DFT results

r²SCAN gives the (100) surface of Ba(NH3)(BH4)2 in Pnma (ending in 2 H (out of H2B) over B (out of H2B) and H, from the bulk band edges) an electron affinity (EA) of 1.38 eV.
HSE gives the (100) surface plane of TaCrAlO6 in P42nm (3 O termination above AlCrTa, from the bulk band edges) an electron affinity (EA) of 5.78 eV.
r²SCAN+rVV10 predicts that the (001) surface plane of Al2Sr3As4 in C2/c (a half-occupied layer of Sr termination above AlAs, from the bulk band edges) has an electron affinity (EA) of 2.16 eV.
r²SCAN predicts that the (010) surface plane of CdGeAsP in Cc (P termination above Ge, from the bulk band edges) has an electron affinity (EA) of 4.49 eV.
r²SCAN+U predicts that the (112) surface plane of Cr2NiCuO8 in C2/m (O termination above 2 O, from the bulk band edges) has an electron affinity (EA) of 6.72 eV.
r²SCAN predicts that the (110) surface of AuPO4 in C2/c (ending in half a plane of Au over 2 O, from the bulk band edges) has an electron affinity (EA) of 6.16 eV.
HSE gives the (30-1) surface plane of Cd2OS in Cm (OS (out of CdO2S2) termination above 2 Cd, from the bulk band edges) an electron affinity (EA) of 5.34 eV.
r²SCAN predicts that the (010) surface of MgCrO4 in C2/m (ending in 2 O (out of 6 O) over Mg, Cr, 4 O (out of 6 O) and Mg2Cr2O4, from the bulk band edges) has an electron affinity (EA) of 4.83 eV.
r²SCAN+U gives the (011) surface of Gd3MoO7 in P212121 (ending in half a plane of O over O, O, 2 O, 2 O, 3 Gd, 2 Mo, 3 Gd, 2 O, 2 O, O, O, 2 O and 2 O, from the bulk band edges) an electron affinity (EA) of 3.40 eV.
r²SCAN+rVV10 predicts that the (100) surface of BaMnBiF in P4/nmm (ending in BaMnBiF over BaMnBiF, from the bulk band edges) has an electron affinity (EA) of 2.43 eV.
r²SCAN+U predicts that the (110) surface plane of AlFeF5 in Immm (a half-occupied layer of F termination above F and FeAlF2, from the bulk band edges) has an electron affinity (EA) of 2.77 eV.
r²SCAN+U gives the (110) surface plane of Ru2CoBa3O9 in Cmcm (a half-occupied layer of Ba2Co2 termination above O, from the bulk band edges) an electron affinity (EA) of 2.83 eV.
HSE predicts that the (100) surface plane of Bi2TlCl7 in P-1 (Cl termination above Tl and Cl, from the bulk band edges) has an electron affinity (EA) of 3.30 eV.
HSE predicts that the (10-10) surface plane of Al2H3P3O9 in P63/m (H termination above P, from the bulk band edges) has an electron affinity (EA) of -0.13 eV.
r²SCAN+U predicts that the (001) surface plane of kotoite-type Co3B2O6 (Co termination above 2 O, from the bulk band edges) has an electron affinity (EA) of 2.56 eV.
HSE gives the (001) surface of CaAlSiN3 in P21 (ending in 2 N over AlSi, from the bulk band edges) an electron affinity (EA) of 2.95 eV.
r²SCAN predicts that the (100) surface of MoSb2O6 in P-1 (ending in Sb over O and O, from the bulk band edges) has an electron affinity (EA) of 3.62 eV.
HSE gives the (110) surface plane of ordered Mg0.25Zn0.75Te in I-42m (Zn2Te termination above Te, from the bulk band edges) an electron affinity (EA) of 3.44 eV.
HSE gives the (001) surface plane of RhLaS3 in Pnma (S termination above La, from the bulk band edges) an electron affinity (EA) of 3.78 eV.
HSE predicts that the (001) surface plane of Ba2CdH6P4O16 in P21/c (O (out of BaO) termination above 2 H, from the bulk band edges) has an electron affinity (EA) of 2.72 eV.
r²SCAN+rVV10 gives the (001) surface plane of VF5 in Pnma (a half-occupied layer of F termination above F, from the bulk band edges) an electron affinity (EA) of 7.58 eV.
HSE gives the (10-11) surface plane of Sr3Ba3As2P4 in P-62m (a half-occupied layer of Sr termination above Ba, from the bulk band edges) an electron affinity (EA) of 1.80 eV.
r²SCAN predicts that the (001) surface of Ga(SO4)F in C2/c (ending in half a plane of Ga over O, from the bulk band edges) has an electron affinity (EA) of 4.76 eV.
r²SCAN+U gives the (001) surface plane of CoY2F8 in C2/m (a half-occupied layer of Co termination above F, from the bulk band edges) an electron affinity (EA) of 3.67 eV.
HSE gives the (010) surface plane of MnRbO2 in P-1 (Rb termination above Rb and 3 O, from the bulk band edges) an electron affinity (EA) of -0.09 eV.
r²SCAN+rVV10 gives the (210) surface of Cd7ZnTe8 in F-43m (ending in Te (out of 3 Te) over Te, from the bulk band edges) an electron affinity (EA) of 4.69 eV.
r²SCAN gives the (100) surface plane of CrLaSe3 in Pnma (Se termination above La, from the bulk band edges) an electron affinity (EA) of 4.80 eV.
r²SCAN gives the (10-10) surface of BaPtO3 in P63mc (ending in Ba over O, from the bulk band edges) an electron affinity (EA) of 1.33 eV.
r²SCAN gives the (103) surface of Li2La2Ti3O10 in I4/mmm (ending in half a plane of TiO over O, from the bulk band edges) an electron affinity (EA) of 3.54 eV.
HSE predicts that the (001) surface plane of ordered Mg0.5Hg0.5SiAs2 in I-4 (a half-occupied layer of As termination above HgSi, from the bulk band edges) has an electron affinity (EA) of 4.07 eV.
HSE gives the (110) surface plane of Cu2CaO3 in Pmmn (a half-occupied layer of O termination above Cu, O and Ca, from the bulk band edges) an electron affinity (EA) of 3.19 eV.
r²SCAN predicts that the (100) surface plane of V2NdK3O8 in P21/m (a half-occupied layer of K termination above O, from the bulk band edges) (remark: 4f levels left out) has an electron affinity (EA) of 1.07 eV.